Formula & Symmetry & Case & experiment & Theory & Result \\
\hline
CoFe8 & I4/mmm, No. 139 & - & - & r²SCAN & unit-cell parameter a 8.571 Å; c-axis lattice parameter 2.840 Å; density ρ 8.050 g cm⁻³; ⟨d_NN⟩ 2.454 Å \\
IrCo6Ni5 & Cmmm & +4.5% uniaxial strain along [001] & - & r²SCAN & unit-cell parameter a 3.609 Å; lattice parameter b 9.878 Å; c-axis lattice parameter 7.559 Å; density ρ 10.34 g cm⁻³; ⟨d_NN⟩ 2.429 Å; shortest Ir–neighbor distance in the first coordination shell 2.479 Å \\
Zr2InN & P63/mmc & +0.8% biaxial strain in the (0001) plane & unstrained Zr2InN (MAX phase, P63/mmc): a = 3.27, c = 14.83 Å; unstrained Zr2InN (hexagonal, P63/mmc): density 7.53 g/cm³ (X-ray density) & r²SCAN & unit-cell parameter a 3.319 Å; c-axis lattice parameter 14.79 Å; density ρ 7.322 g cm⁻³; ⟨d_NN⟩ 2.490 Å; shortest N–neighbor distance in the first coordination shell 2.280 Å; longest N bond length in the first coordination shell 2.280 Å \\
K3NaNb4O12 & Im-3m & - & - & HSE & unit-cell parameter a 7.935 Å; density ρ 4.678 g cm⁻³; ⟨d_NN⟩ 2.148 Å \\
NiP2Si & P-4m2, No. 115 & C222 order & - & r²SCAN & unit-cell parameter a 3.693 Å; c-axis lattice parameter 4.911 Å; density ρ 3.712 g cm⁻³; ⟨d_NN⟩ 2.205 Å \\
Ti3GeN2 & P63/mmc & -0.75% biaxial strain in the (11-20) plane & - & r²SCAN & unit-cell parameter a 2.991 Å; c-axis lattice parameter 17.75 Å; density ρ 5.862 g cm⁻³; ⟨d_NN⟩ 2.188 Å; shortest Ge–neighbor distance in the first coordination shell 2.680 Å; longest Ge bond length in the first coordination shell 3.020 Å \\
Al4CoCu4Ni & Cm, No. 8 & at 4.5 GPa & - & r²SCAN & unit-cell parameter a 11.46 Å; lattice parameter b 3.973 Å; c-axis lattice parameter 6.583 Å; density ρ 6.344 g cm⁻³; ⟨d_NN⟩ 2.377 Å; shortest Al–neighbor distance in the first coordination shell 2.271 Å \\
CuAlTe2 (copper aluminum ditelluride) & I-42d, No. 122 & +1.5% biaxial strain in the (001) plane & unstrained CuAlTe2 (chalcopyrite, I-42d): a = 5.964 Å, density 5.47 g/cm³ (298 K) & HSE & unit-cell parameter a 6.162 Å; c-axis lattice parameter 11.81 Å; density ρ 5.121 g cm⁻³; ⟨d_NN⟩ 2.627 Å; shortest Al–neighbor distance in the first coordination shell 2.641 Å; longest Al bond length in the first coordination shell 2.641 Å \\